DFT results

| Crystal | Space group | System | Theory | Remark | Formation energy [eV] |
|---|---|---|---|---|---|
| orthorhombic ordered In₀.₈Al₀.₂P₀.₆As₀.₄ | Imm2, #44 | neutral aluminum on the phosphorus site (Al_P) (next to 4 In), 30-atom cell, from the pure elements | DFT-LDA | doubtful: it includes the strain energy of another functional's geometry | 2.4 |
| Ca2MgPt4Sn3 | P-4m2 | neutral Sn-on-Pt antisite (site 2 of 3), 30-atom cell, from the pure elements | HSE | doubtful: it includes the strain energy of another functional's geometry | 1.6 |
| tetragonal BaAg₂Al₂ | P4/nmm, #129 | neutral oxygen interstitial defect (Oᵢ), 30-atom cell, from the pure elements | r²SCAN | - | -4.4 |
| trigonal Zr₃NbAl₂C₂ | P3m1, #156 | neutral aluminum vacancy (V_Al) (next to 6 Al, 3 Nb and 3 Zr), 32-atom cell, from the pure elements | r2SCAN+SOC | - | 3.1 |
| triclinic Pd₄PtNiGe₃ | P1, #1 | neutral germanium vacancy (V_Ge) (site 1 of 3), 27-atom cell, from the pure elements | optB88-vdW | doubtful: it includes the strain energy of another functional's geometry | 1.8 |
| tetragonal Ca₂ZnNSb | P4/mmm, #123 | neutral nitrogen vacancy (V_N), 30-atom cell, from the pure elements | PET-MAD-S 1.6 (machine-learned potential) | - | 1.3 |
| monoclinic Hf₂Zr₃C₂N₃ | Cm, #8 | neutral interstitial nitrogen (Nᵢ), 30-atom cell, from the pure elements | HSE | doubtful: it includes the strain energy of another functional's geometry | 2.4 |
| trigonal InGa₅N₅Sb | P3m1, #156 | neutral fluorine interstitial defect (Fᵢ), 36-atom cell, from the pure elements | r²SCAN | - | -3.9 |
| AgHgPS4 | Pc | neutral P-on-Hg antisite, 28-atom cell, from the pure elements | GGA-PBEsol | - | 1.9 |
| trigonal NiCuAl₄ | P3̄m1, #164 | neutral copper vacancy (V_Cu), 24-atom cell, from the pure elements | rVV10 | doubtful: it includes the strain energy of another functional's geometry | 0.8 |
| tetragonal RbLi₂F₃ | I4/mmm, #139 | neutral lithium vacancy (V_Li), 30-atom cell, from the pure elements | BLYP | - | 6.3 |
| orthorhombic Ti₃TaPt₂Al₆ | Imm2, #44 | neutral titanium vacancy (V_Ti) (next to 10 Al and 2 Ti), 24-atom cell, from the pure elements | HSE | doubtful: it includes the strain energy of another functional's geometry | 2.6 |